compound  space group  method  elastic stiffness c44 [GPa]  ν (Hill average)  isotropic aggregate V_P [km/s]  shear sound speed (polycrystalline) [km/s]  Debye temperature from elastic wave velocities [K]
Co1 Fe3 Hf4  P4/mmm  MACE-MPA-0 (machine-learned potential)  73.10  0.269  4.437  2.493  332.0